r2SCAN gives W3Al (space group Fm-3m, No. 225) a mean atomic volume of 15.5 Å^3/atom.

r2SCAN gives Cu2SCl (space group P-4m2) a modulus of rigidity (G) of 17 GPa and a modulus of elasticity in tension of 46 GPa.

r2SCAN predicts that Zr3Si2(111) (space group P4/mbm, No. 127) has a vacuum work function of 4.05 eV.

r2SCAN gives RaBa2PbTe4 (space group Cmmm) a bulk modulus K of 32 GPa.

r²SCAN, at 300 K with vibrations predicts that LiMgPdSn-type TiVCrAl has a V(300 K) from r2SCAN with phonon contributions of 15.27 Å^3/atom.

r2SCAN gives Nb2CSe2 (space group P-3m1, No. 164) (spin-orbit: if heavy) a 300 K resistivity of 8-nm-wide square nanowires from r2SCAN, corrected for spin-orbit interaction where applicable of 55.0 μΩ-cm.

Boltzmann equation in PET-MAD, on a structure that the potential relaxed and DFT didn't predicts that Cu2HgGeS4 (space group Pmn2_1, No. 31) (temperature: 300) has a κ_C/(κ_P + κ_C) at room temperature (phonon BTE, ML potential) of 7.81 %, a Γ_4ph/Γ_total of heat-carrying modes (300 K, BTE, ML potential) of 16.2 %, a Λ at κ_cum/κ_L = 0.5 (MLP-based phonon BTE, 300 K) of 73.0 nm, a lattice thermal conductivity along the a axis at room temperature from the Boltzmann transport equation with a machine learning interatomic potential of 1.67 W/m-K, a BTE-calculated LTC along the b axis at room temperature using a machine-learning force field (MLFF) of 1.36 W/m-K and a κ_ph ∥ c (300 K, BTE, ML potential) of 1.47 W/m-K.

r2SCAN gives Ta2O3Cl3 (space group Pmmm) (gap: G0W0, wavelength: 589, thickness: 500) a calculated Kane energy E_P of the lowest direct interband transition of 0.00 eV.

rev-vdW-DF2 predicts that PtSe (space group R-3m, No. 166) has a density of 11.46 g/cm³, an energy above the convex hull of competing phases of 46 meV atom⁻¹ and a density of states at the Fermi energy of 0.56 per eV per atom.

HSE06 gives La2Sc2TeSe5 (space group Amm2, No. 38) a calculated smallest direct band-gap energy E_g,dir of 1.10 eV.

isotropic Eliashberg theory in r²SCAN gives TiAl7 (space group P4/mmm, No. 123) (spin-orbit: if heavy) an isotropic Migdal–Eliashberg critical temperature of 4.0 K.

r²SCAN+rVV10 predicts that LiBaTe2 (space group P4/nmm) has a spectral width of the transparent region above the lowest plasmon frequency of 0.94 eV, a width of the photon-energy range with indefinite permittivity of 1.67 eV, a chroma √(a*² + b*²) of 32, a L* of 47, a redness (a*) of 32 and a color coordinate b* of 3.